Computed values

[vdW-DF3-opt2] Pd1 Sn1 Zr1 [F-43m]: net magnetic moment μ = 0.00 Bohr magnetons per atom
[DFT (r2SCAN)] (1 1 -3) ordered Hf0.875Zr0.125O2 surface [P-1]: surface energy = 1.24 J/m^2
[DFT (r2SCAN)] Ac2 Hg1 S4 [C2/m]: bulk elastic modulus = 43 GPa
[r2SCAN+rVV10] Al2TeSe4 [I4/m]: D_calc = 4.55 g cm⁻³, E_compound − E_competing phases = -3 meV atom⁻¹, cohesive energy per atom = 3.68 eV/atom
[DFT (r2SCAN)] Ce1 Ge1 Ti1 [P4/nmm]: D_calc = 6.35 g cm⁻³, E_compound − E_competing phases = 20 meV atom⁻¹, cohesive energy per atom = 4.88 eV/atom, N(E_F) = 1.13 per eV per atom
[DFT (r2SCAN)] Co3 Mn5 [P4/mmm]: net magnetic moment μ = 1.68 Bohr magnetons per atom
[RPBE] Ni3Se8 [R-3], (10-10) surface: adsorption energy of OH calculated with the RPBE functional = 1.03 eV, adsorption energy of OOH calculated with the RPBE functional = 4.51 eV, E_ads(OH) − E_ads(OOH) (RPBE) = -3.481 eV
[DFT (r2SCAN)] (1 0 0) L10 PtZn surface [P4/mmm]: surface energy = 1.81 J/m^2
[DFT (r2SCAN)] Al6 Ta1 Ti1 [P4/mmm]: volume = 15.7 Å3/atom
[DFT (r2SCAN)] Be35 Mo1 Se36 [Cm]: volume = 18.0 Å3/atom
[DFT (r2SCAN)] Sr2ErMoO6 [P21/c] (remark: 4f moments left out; the magnetic order is undecided): site magnetic moment (max.) = 0.52 μB, magnetization = 0.09 T, abs((N_↑ − N_↓)/(N_↑ + N_↓)) at E_F = 100 %, magnetic energy difference ΔE = E_other − E_FM (lowest-energy other order) = 2 meV per magnetic atom
[r2SCAN+U] Mn1 O6 Te1 Y1 [C2/c]: formation energy per atom = -2.28 eV/atom
[DFT (r2SCAN)] Ca2ScO3 [Immm]: modulus of rigidity = 96 GPa, elastic modulus = 234 GPa
[DFT-PBEsol] (0001) Al1 B2 surface [P6/mmm]: surface energy = 1.33 J/m^2
[a fit to the RPA's screening (on r2SCAN's bands)] LiYS2 [R-3m]: range-separation parameter μ = 1.27 Å⁻¹
[DFT (r2SCAN)] (1 0 0) Co2 Si7 U3 surface [Cmmm]: surface energy = 1.57 J/m^2
[a fit to the RPA's screening (on r2SCAN's bands)] Zn4Se3S [R3m]: range-separation parameter μ = 1.23 Å⁻¹
[DFT (r2SCAN)] CaPtCu4 [P-6m2], neutral Ca vacancy, Ca-rich: formation energy = 3.35 eV
[G0W0 with the Bethe-Salpeter equation (from r2SCAN)] N11 Si6 Y3 [P4bm]: calculated optical bandgap at the G0W0/BSE level = 4.37 eV, lowest G₀W₀-BSE excitation energy at Q = 0 = 4.43 eV, calculated binding energy of the exciton associated with the optical gap = 0.43 eV
[hybrid DFT (HSE06)] As4 Ra4 Ti1 [P-43n]: calculated smallest direct gap = 1.62 eV
[DFT (r2SCAN)] SrSi [Pnma]: modulus of rigidity = 36 GPa, elastic modulus = 87 GPa
[DFT (r2SCAN)] alpha-AgSbS2 [C2/c]: calculated E_gap = 1.60 eV [measured: band gap 1.7 eV (miargyrite)]
[r2SCAN+rVV10] (11-20) Hf1 Ni2 Sb1 surface [P6_3/mmc], non-spin-polarized: vacuum work function = 4.48 eV
[HSE06+D3] ordered MgTe0.75S0.25 [I-42m]: calculated E_gap = 3.15 eV